Calculated properties

crystal  space group  method  atomic volume [Å^3/atom]
InAlBi<sub>2</sub>  P-4m2  PET-MAD-S 1.6 (machine-learned potential)  35.2